Simulation summary

When mercury substituting for indium in cubic In6Ga2PtO8 (Fm-3m, cubic) (site fraction 1/12) is calculated with DFT (PBEsol), the substitution energy is 2.80 eV.
We ran hybrid DFT (HSE06) on monoclinic Ba2AgIn2 (C2/m, monoclinic) and found that its density of states within about 0.2 eV of the Fermi level is 0.506 states/eV per atom.
We ran SevenNet-0 (machine-learned potential) on nitrogen substituting for oxygen in orthorhombic OsOCl2 (Immm, orthorhombic) (site fraction 1/9) (remark: doubtful: it includes the strain energy of another functional's geometry) and found that its substitution energy is 2.29 eV.
When monoclinic TaMnFe2Co4As4 (Pm, monoclinic) is calculated with SevenNet-l3i5 (machine-learned potential), the bulk modulus is 134 GPa.
When gallium substituting for boron in orthorhombic tungsten monoboride (site fraction 1/14) is calculated with hybrid DFT (HSE06), the density of states within about 0.4 eV of the Fermi level is 0.296 states/eV per atom.
When orthorhombic La2AlGa (Cmcm, orthorhombic) is calculated with r²SCAN+SOC, the density of states within about 0.4 eV of the Fermi level is 0.577 states/eV per atom and the energy of mixing from LaAl and LaGa in the Cmcm structure is -32.28 meV/atom.
When a (110) surface slab of RuIr8 (≈12-Å-thick layer, film plane {100} in the underlying cubic frame, outermost Ir exchanged for Co) is calculated with DFT (PBEsol), the density of states within about 0.2 eV of the Fermi level is 1.380 states/eV per atom, the spin polarisation near the Fermi level is -21.02 % and the largest spin moment on one atom is 1.604 μB.
We ran hybrid DFT (HSE06) on a (010)-oriented orthorhombic HgZn4Te5 surface (Imm2, orthorhombic) (10.9 Å thick film) and found that its surface energy is 0.27 J/m2.
We ran DFT (r2SCAN) on tetragonal MgVGe (P4/nmm, tetragonal) (remark: doubtful: it includes the strain energy of another functional's geometry) and found that its formation energy is -0.30 eV/atom.
When monoclinic Ag4Cu2Al7In (Cm, monoclinic) (middle pair) is calculated with SOGGA11, the density of states within about 0.4 eV of the Fermi level is 0.348 states/eV per atom.
We ran hybrid DFT (HSE06) on NbCoSi (F-43m) and found that its computed widest gap near the Fermi level is 1.567 eV and its computed gap between filled and empty levels is 1.567 eV.
When the neutral sulfur self-interstitial in tetragonal CoNi5S8 (I-4m2, tetragonal) (28-atom simulation cell) is calculated with vdW-DF2, the density of states within about 0.4 eV of the Fermi level is 0.589 states/eV per atom.